DFT results

We ran PBEsol+DMFT on MnFe2Co4Pt2 (P3m1) (-2% biaxial strain in the (0001) plane) and found that its max. long-lived d moment (PM state) is 2.059 Bohr magnetons and its largest instantaneous d-shell magnetic moment is 2.758 Bohr magnetons.

When Hf3Ta2RuN6 (P3m1, trigonal) is calculated with PBEsol+DMFT, the max. long-lived d moment (PM state) is 0.078 Bohr magnetons, the largest instantaneous d-shell magnetic moment is 1.503 Bohr magnetons and the quasiparticle mass enhancement 1/Z is 1.041.

We ran PBEsol+DMFT on H4FeO2Br2 (C2/m, monoclinic) and found that its max. long-lived d moment (PM state) is 3.848 Bohr magnetons and its largest instantaneous d-shell magnetic moment is 3.869 Bohr magnetons.

When Mn2Co21B6 (Fm-3m, cubic) (at 6 GPa) is calculated with PBEsol+DMFT, the max. long-lived d moment (PM state) is 3.248 Bohr magnetons and the largest instantaneous d-shell magnetic moment is 3.503 Bohr magnetons.

We ran PBEsol+DMFT on Ni2SiSe4 (Fd-3m, cubic) and found that its max. long-lived d moment (PM state) is 0.336 Bohr magnetons, its largest instantaneous d-shell magnetic moment is 1.062 Bohr magnetons and its quasiparticle mass enhancement 1/Z is 1.652.

We ran PBEsol+DMFT on RuWMoO8 (Cm, monoclinic) (-1.5% biaxial strain in the (100) plane) and found that its max. long-lived d moment (PM state) is 0.298 Bohr magnetons, its largest instantaneous d-shell magnetic moment is 1.585 Bohr magnetons and its quasiparticle mass enhancement 1/Z is 1.217.

When Li2RhGa (F-43m, cubic) (-1.2% biaxial strain in the (001) plane) is calculated with PBEsol+DMFT, the max. long-lived d moment (PM state) is 0.039 Bohr magnetons, the largest instantaneous d-shell magnetic moment is 1.085 Bohr magnetons and the quasiparticle mass enhancement 1/Z is 1.054.

We ran PBEsol+DMFT on Fe7Ni2 (P-31m, trigonal) and found that its max. long-lived d moment (PM state) is 2.073 Bohr magnetons and its largest instantaneous d-shell magnetic moment is 2.508 Bohr magnetons.

When CuGeO3 (P21/c) (-1.5% biaxial strain in the (001) plane) is calculated with PBEsol+DMFT, the max. long-lived d moment (PM state) is 0.878 Bohr magnetons and the largest instantaneous d-shell magnetic moment is 0.952 Bohr magnetons.

When CrRuGa (P3m1, trigonal) is calculated with PBEsol+DMFT, the max. long-lived d moment (PM state) is 3.054 Bohr magnetons and the largest instantaneous d-shell magnetic moment is 3.403 Bohr magnetons.

When CdCr2VO6 (R3, rhombohedral) (R3 order with 100% unlike pairs) is calculated with PBEsol+DMFT, the max. long-lived d moment (PM state) is 2.912 Bohr magnetons and the largest instantaneous d-shell magnetic moment is 3.058 Bohr magnetons.

When TaMnGaC (P-6m2, hexagonal) is calculated with PBEsol+DMFT, the max. long-lived d moment (PM state) is 0.622 Bohr magnetons, the largest instantaneous d-shell magnetic moment is 2.013 Bohr magnetons and the quasiparticle mass enhancement 1/Z is 1.692.